Computed values

compound & space group & system & theory & DOS within ~0.4 eV of EF [states/eV per atom] \\
\hline
ordered TiW0.5Mo0.5Se4 & Imm2 & point defect Cd(Ti), 1 of 4 replaced & LDA & 0.305 \\
La4GePTe2 & P2/m & - & TM & 0.335 \\